Simulation summary

Crystal, Case, Theory, Remark, "Transition level below conduction band (+2/0, between each charge's most stable site) [eV]"
V_O in a-InGaZnO4, "168-atom supercell, sample 1", HSE06, a learned potential made the glass; not checked against measurements; the RPA puts such levels lower in energy, -0.12